Computed values

Task: estimate the SevenNet-0+D3(BJ) (machine-learned potential) result for CuS2C2O6F6 (P-1) (-1% uniaxial strain along [010]).
Answer: energy difference ΔE with respect to the unstrained lattice 0.105 meV atom⁻¹ and uniaxial stress (tension positive) -0.273 GPa

Task: estimate the r²SCAN result for Ruddlesden-Popper Ba2ZrO4 (I4/mmm, no. 139) (+4.5% [001]/[100] shear strain).
Answer: energy difference ΔE with respect to the unstrained lattice 4.854 meV atom⁻¹ and shear component of the stress tensor 2.031 GPa

Task: estimate the GGA-PBEsol result for Fe5Ga2Si (I4/mmm, no. 139) ((001) in-plane biaxial strain of +1.5%, no out-of-plane cell relaxation).
Answer: energy difference ΔE with respect to the unstrained lattice 7.570 meV atom⁻¹ and mean biaxial stress (tension positive) 7.460 GPa

Q: What does PET-MAD-S 1.6 (machine-learned potential) give for FrAgSnCl2F4 (C2, no. 5) (+1.6% (001) biaxial strain)?
A: The energy difference ΔE with respect to the unstrained lattice is 1.170 meV atom⁻¹ and the mean biaxial stress (tension positive) is 0.444 GPa.

Q: What does PET-MAD-S 1.6 (machine-learned potential) give for Hg2Zn2S3Te (R3m) (-0.5% biaxial strain in the (11-20) plane)?
A: The energy difference ΔE with respect to the unstrained lattice is 0.283 meV atom⁻¹ and the mean biaxial stress (tension positive) is -0.425 GPa.

Q: What does MACE-MPA-0 (machine-learned potential) give for Mg6CuGa (Amm2, no. 38) (+1.5% [100]/[010] shear strain)?
A: The energy difference ΔE with respect to the unstrained lattice is 0.338 meV atom⁻¹ and the shear component of the stress tensor is 0.358 GPa.

Task: estimate the r2SCAN+D3(BJ) result for SnPtO4 (Cmmm, no. 65) (-1.5% (100) biaxial strain).
Answer: energy difference ΔE with respect to the unstrained lattice 10.28 meV atom⁻¹ and mean biaxial stress (tension positive) -9.941 GPa

Task: estimate the r2SCAN+D3(BJ) result for ordered Hf0.5Zr0.5Se5 (Amm2, no. 38) (-1.2% (001) biaxial strain).
Answer: energy difference ΔE with respect to the unstrained lattice 3.053 meV atom⁻¹ and mean biaxial stress (tension positive) -1.600 GPa

Q: What does PET-OMAD-S (machine-learned potential) give for In2GaS (Cmcm, no. 63) (-1% (010) biaxial strain)?
A: The energy difference ΔE with respect to the unstrained lattice is 1.109 meV atom⁻¹ and the mean biaxial stress (tension positive) is -0.823 GPa.

Task: estimate the SevenNet-l3i5 (machine-learned potential) result for RhAgCu5Al (Pmm2, no. 25) (+1.12% [010]/[001] shear strain).
Answer: energy difference ΔE with respect to the unstrained lattice 0.221 meV atom⁻¹ and shear component of the stress tensor 0.473 GPa

Task: estimate the GGA-PBEsol result for rutile magnesium fluoride (P42/mnm, no. 136) (-1% (001) biaxial strain).
Answer: energy difference ΔE with respect to the unstrained lattice 1.670 meV atom⁻¹ and mean biaxial stress (tension positive) -1.941 GPa

Task: estimate the bond-order (force field) result for Cd2Zn5Te7 (R3m, no. 160) ((0001) in-plane biaxial strain of +1%, no out-of-plane cell relaxation).
Answer: energy difference ΔE with respect to the unstrained lattice 1.784 meV atom⁻¹ and mean biaxial stress (tension positive) 0.953 GPa

Q: What does PET-OMat-S (machine-learned potential) give for Ga4NP2As (Cm, no. 8) (uniaxial [001] strain of +3%)?
A: The energy difference ΔE with respect to the unstrained lattice is 6.474 meV atom⁻¹ and the uniaxial stress (tension positive) is 3.717 GPa.

Task: estimate the r2SCAN+D3(BJ) result for TiPt2S5Se (Cm, no. 8) (uniaxial [100] strain of -0.75%).
Answer: energy difference ΔE with respect to the unstrained lattice 0.156 meV atom⁻¹ and uniaxial stress (tension positive) -0.224 GPa

Q: What does GGA-PBEsol give for SrRuFeO6 (P-31c, no. 163) (-1.5% (0001) biaxial strain) (remark: doubtful: two programs disagree under PBEsol)?
A: The energy difference ΔE with respect to the unstrained lattice is 4.800 meV atom⁻¹.

Task: estimate the PET-OMat-S (machine-learned potential) result for Ni5GaP (P4/mmm, no. 123) (-1.6% (100) biaxial strain).
Answer: energy difference ΔE with respect to the unstrained lattice 5.120 meV atom⁻¹ and mean biaxial stress (tension positive) -4.557 GPa